Calculated properties

Q: What does r2SCAN+rVV10 give for GeAs [R3m, #160]?
A: The mean Bader basin volume (Ge) is 20.1 Å³ and the mean Bader basin volume (As) is 28.2 Å³.

Task: estimate the r2SCAN result for PtIn5 [P21/m, #11].
Answer: mean Bader basin volume (Pt) 24.5 Å³ and mean Bader basin volume (In) 23.3 Å³

Q: What does r2SCAN give for Ba3Ga2SnGe [Imm2]?
A: The mean Bader basin volume (Ba) is 31.6 Å³, the mean Bader basin volume (Ga) is 26.9 Å³, the mean Bader basin volume (Sn) is 44.2 Å³ and the mean Bader basin volume (Ge) is 39.4 Å³.

Task: estimate the r2SCAN result for Sr3Ca4Sn3N2 [Cmmm, #65].
Answer: mean Bader basin volume (Sr) 19.9 Å³, mean Bader basin volume (Ca) 15.7 Å³, mean Bader basin volume (Sn) 50.0 Å³ and mean Bader basin volume (N) 21.6 Å³